Simulation summary

When CaCu9Cd2 [P4/mbm] (r2SCAN structure) is calculated with r2SCAN+SOC + Boltzmann transport with a constant mean free path (remark: not checked against measurements), the transverse ordinary magnetoresistance Δρ/ρ_0 (three-axis mean, B × mean free path = 100 T·nm) is 9.7 %, the transverse ordinary magnetoresistance Δρ/ρ_0 (three-axis mean, B × mean free path = 1000 T·nm) is 150 %, the longitudinal orbital magnetoresistance Δρ/ρ at Bℓ = 100 T nm, averaged over three axes is 4.6 % and the longitudinal orbital magnetoresistance Δρ/ρ at Bℓ = 1000 T nm, averaged over three axes is 43 %.